Crystal	Symmetry	System	Method	Remark	Result
a Ge dangling bond (backed by three Ge) near the interface of SiO2 on Ge(001)	-	0.7 Å into the Ge from interface 1, total charge +1, reaction: Ge-H + H on an anion → bare Ge + H2	HISS + transition-state theory with a kT/h prefactor	one path at one site in one model; not checked against measurements	base-10 logarithm of the reverse rate constant (s⁻¹) including zero-point energy at 125 °C 8.2; base-10 logarithm of the reverse rate constant (s⁻¹) including zero-point energy at 400 °C 10.4
an O vacancy near the interface of amorphous HfO2 on amorphous InGaZnO4	-	1.0 Å into the amorphous InGaZnO4 from interface 1, total charge 0, reaction: the O vacancy + H2 → 2 H on its cations	RPBE	one path at one site in one model; an end point may not be fully relaxed; not checked against measurements	forward reaction barrier 1.06 eV; reverse barrier 0.37 eV; energy difference between final and initial states, E_f − Ei 0.69 eV
reaction Sc(Cp)* → Sc* + (Cp)* on Al/Sc-terminated Al3Sc(111)	-	-	rev-vdW-DF2	this method puts whole depositions too far uphill	reaction energy E_rxn, non-interacting separate adsorbates 1.20 eV
a 2-atom Ta cluster on bare RuO2(110)	-	lowest form found, including any reaction with the surface	DFT-PBEsol	it reacts with the surface, and a lower structure may well be missing; the slab's magnetism may be an artefact	shortest Ta-Ta internuclear distance in the cluster 3.37 Å; shortest interatomic distance to O in the surface 1.81 Å; Q_Bader of the cluster 5.24 e; ms of the cluster (Hirshfeld, net) 0.0 Bohr magnetons; adhesion energy from a single-point free-cluster reference at the supported geometry (positive if bound) 21.58 eV
Mo(cyclo[CCHCHCHCH])(CH2CHCH2)(CO)2 on Mo(321)	-	-	r²SCAN+rVV10//rev-vdW-DF2	the same calculation in rev-vdW-DF2 missed its lab check	formation energy relative to Mo(s), CH4(g), H2O(g) and H2(g) 7.52 eV
heavily aluminum-doped β-Ga2O3 (C2/m) with dopants occupying 4.17% of the gallium sites (1.6×10²¹ atoms/cm³)	-	neutral dopants periodically arranged on Cs sites with 6-fold oxygen coordination, undoped lattice constants from r2SCAN, SOC omitted	HSE06 on r²SCAN geometries	not checked against measurements; another form is close in energy, and other methods may prefer it	rms electron–impurity matrix element times supercell volume at momentum transfer 0.67 Å⁻¹, 1.21 eV from the band edge 22 eV Å³
Y2O3 (bulk)	Ia-3	etch reaction 1/2 Y2O3(s) + 3 H(Me2amd)(g) → Y(Me2amd)3(g) + 1.5 H2O(g) (Me2amd = N,N'-dimethylacetamidinate)	r²SCAN+rVV10	-	energy of the overall reaction per atom removed 2.19 eV
wurtzite AlN co-doped with Ca (16.7% of cation sites) and Hf (16.7% of cation sites)	-	(0001) film, in-plane biaxial strain +1%, a single quasi-random Al32Ca8Hf8N48 configuration	DFT-PBEsol	not checked against measurements	static dielectric constant in the c-plane, strain-clamped 10.40; ε33^S (static) 13.69
bare Ru(0001) surface	-	reaction Hf(NMe2)4 → Hf(NMe2)3* + NMe2* (Hf(NMe2)4 = tetrakis(dimethylamido)hafnium) at a full inhibitor layer of methanesulfonic acid (bound by MeSO3H → CH3SO3* + ½ H2; 5.7 per nm²), surface cell area 1.57 nm², p = 10 Pa	transition-state theory on r²SCAN+rVV10	not checked against measurements; a structure isn't fully relaxed; an inhibitor lifts off the surface, over an unknown barrier; from a constrained structure, not a true saddle; includes a rearrangement of the surface; the final products' energy is unknown; the inhibitors move aside, over an unknown barrier; with estimated vibrations	log10 of the net rate per site in s⁻¹ at 150 °C, for this reaction in the absence of competing ones -43.7; log10 of the net rate per site in s⁻¹ at 250 °C, for this reaction in the absence of competing ones -36.7; log10 of the net rate per site in s⁻¹ at 350 °C, for this reaction in the absence of competing ones -31.8
bare α-MoO3(010)	-	ligand transfer O* + COCl2 → O-COCl* + Cl*, which hands Cl to a top Mo atom (originally bonded to 6 O), 1.29 nm² cell	ωB97M-V//r²SCAN+rVV10	not checked against measurements; the slab may be too thin	adsorption energy of the reactant in the initial state, negative when bound -0.36 eV; reaction energy referenced to the separated reactants 0.50 eV
amorphous indium gallium zinc oxide with an atomic ratio of In:Ga:Zn = 2:2:1	-	Ga atom (bonded to 4 O at 1.83 to 1.86 Å) (the highest in coupling of 3 such), defect-free quenched configuration #8	r²SCAN with semicore states	such values missed their lab check; a learned potential made the glass	⁷¹Ga NMR quadrupolar coupling parameter C_Q 12.9 MHz
3-layer WSe2 slab in the AbA-CaC-AcA stacking configuration	-	registry given bottom first, anions in caps	r²SCAN+rVV10	not checked against measurements	Γ-point valence band edge referenced to the upper vacuum level -5.115 eV; fraction of the VBM state localized on layer 1 from the bottom 25 %; fraction of the VBM state localized on layer 2 from the bottom 57 %; fraction of the VBM state localized on layer 3 from the bottom 18 %; vacuum-aligned CBM at fractional position 0.53 along Γ→K (top-side vacuum reference) -3.766 eV; wavefunction weight on layer 1 from the bottom at the conduction band edge Ec 16 %
zinc-blende InP	F-43m	point defect Li_In, overall spin moment 0 μB when the defect charge is 0, 1 μB when it is -1	HISS	one vibration describes it poorly; from an extrapolated curve; such values missed their lab check	HR factor, q = 0, starting at the q = -1 geometry 40
wurtzite ZnO	-	C_O–V_O, at the energy minimum of the migration path	DFT-r2SCAN	a rival form or path lies close; not checked against measurements	lowest principal elastic dipole moment at charge 0 (positive sign: defect expands the lattice) -3.2 eV; middle principal value of the elastic dipole tensor Pij at q = 0 (positive = expands the crystal) 7.7 eV; largest eigenvalue of the defect force-dipole tensor at charge 0 (positive when the defect expands the lattice) 9.4 eV
fourth transition state in the aqueous oxidation of the Ge-Ge bond of GeF3-GeH3 (a cluster model of germanium) by H2O2	-	3 further explicit waters, etchant at 1 mol/L, multistep oxidation; at this point: Ge-O forms, O-O breaks and H transfer	B3LYP-D4/C-PCM	-	internuclear distance of the scissile Ge–Ge bond to the leaving group 4.856 Å; imaginary-mode frequency νi (magnitude) 497 cm⁻¹; length of the forming Ge–O bond 2.318 Å; entering group–reaction centre–leaving group angle 21 °
Ge(100)-(2×1), with one OH and one H on each dimer, and every OH on the same side of the row	-	C atom (in C6H18HfN3; bonded to 3 H and N; one of 6 alike) of the adsorbed product of the step O-H* + Hf(NMe2)4 → O-Hf(NMe2)3* + HNMe2, coverage 0.78 per nm²	r²SCAN+rVV10	the product may have lower forms	C-H bond length (min) 1.09 Å; maximum bond distance r_max(C–H) 1.10 Å; bond distance R(C–N) 1.45 Å; height z (z = 0 at the top heavy atom of the adsorbate-free surface) 2.4 Å
hexagonal BN	-	point defect As_B	DFT-HSE06	a charge may not be stable	emission bandwidth at 300 K for electron capture by a center of charge +1 0.68 eV
bromellite (BeO)	-	point defect In_Be, charge +1, defect conc. 1E20 cm-3, w/o free-carrier scattering	PBEsol (partly with r²SCAN force constants) + T-matrix and Boltzmann transport	the same calculation in r2SCAN missed its lab check on dopants that give free carriers; from a small supercell, whose images affect the defect strongly	average phonon-defect scattering rate at 3 THz due to the mass difference only 23 ns⁻¹; average phonon-defect scattering rate at 4 THz due to the mass difference only 340 ns⁻¹; average phonon-defect scattering rate at 6 THz due to the mass difference only 140 ns⁻¹; average phonon-defect scattering rate at 8 THz due to the mass difference only 57 ns⁻¹; average phonon-defect scattering rate at 12 THz due to the mass difference only 55 ns⁻¹; average phonon-defect scattering rate at 16 THz due to the mass difference only 69 ns⁻¹
acid–base equilibrium [In(OH)(H2O)5]²⁺ ⇌ H⁺ + [In(OH)2(H2O)4]⁺ in aqueous medium	-	-	ωB97M-V/SMD//B3LYP-D4 with 12 explicit outer waters plus a DLPNO-CCSD(T) correction found without them	the same calculation in ωB97M-V/SMD missed its lab check; the method's mean absolute error on like measurements is 1.9 log units	acidity constant pK_a at 25 °C 2.9
the reaction Ti(N(CH3)2)2(NH2)(Cp)* → Ti(N(CH3)2)(NH2)(Cp)* + N(CH3)2* on N/Ti-terminated TiN(100)	-	-	optB88-vdW//rev-vdW-DF2	the same calculation in rev-vdW-DF2 missed its lab check; the barrier may be too low, as DFT didn't follow the whole path	Ea from the adsorbed reactant 0.40 eV
amorphous In-Ga-O with In:Ga = 3:1	-	In atom (with a share of the trapped electrons; neighbours O at 2.11, 2.15, 2.16, 2.25 and 2.35 Å; nearest metal In at 2.72 Å; 3.14 Å from the defect) at interstitial H (charge -1; as a hydroxyl; nearest metals In at 2.6 Å, In at 2.6 Å, In at 2.6 Å, In at 2.8 Å and In at 3.1 Å)	LAK ΔSCF on r²SCAN geometries	not checked against measurements; a learned potential made the glass; it may ionize in a larger cell; metals trap two of the electrons, and in HSE06 such forms are almost never as stable as charge +1; includes a lasting rearrangement of the glass; without the cell's charged background, about 0.2 eV higher per unit of positive charge	In 3d BE shift vs. mean In BE of the defect-free film -1.01 eV
gas-phase reaction AlMe2(GeH3) → AlMe2 + GeH3	-	-	ωB97M(2)//PBE0-D3(BJ)	not checked against measurements	bond strength as the dissociation enthalpy at T = 298 K 293.6 kJ mol⁻¹
the gas-phase dissociative ionization e⁻ + RuCl(CO)3 → RuCl(CO)2 + CO⁺ + 2 e⁻	-	-	r²SCAN-D4//ωB97X-D3(BJ)	not checked against measurements	minimum energy thermochemically required for the reaction at 0 K 15.11 eV
CH3CH2C adsorbed on Si-terminated hexagonal MoSi2(10-11)	-	-	rev-vdW-DF2	this method missed its lab check	formation energy with CH4(g) and H2(g) as reference states 2.17 eV